Calculated properties

crystal & space group & method & lattice parameter along the a axis [Å] & lattice parameter c [Å] & density ρ [g/cm³] & mean nearest-neighbor separation [Å] & minimum nearest-neighbour distance [Å] \\
\hline
ZrPtSi & P-62m & r2SCAN & 6.589 & 3.931 & 10.60 & 2.576 & 2.483 \\